Calculated properties

formula	space group	functional	remark	density of states within about 0.2 eV of the Fermi level [states/eV per atom]
ordered NiGe0.5Si0.5	P2_1/m, No. 11	DFT-LDA	doubtful	0.287